Simulation summary

Crystal	System	Functional	Remark	γ_surf (mean of both faces) [J/m²]	Relative energy ΔE referenced to monoclinic P21/c bulk [meV per cation]	Absolute difference in E_vac between the top and bottom surfaces [eV]
free-standing ZrO2 slab (parent phase: monoclinic P21/c, orientation: (110), cation layers: 4)	clean surface	LDA on r2SCAN+rVV10 geometries	not checked against measurements	1.5	905.7	0.00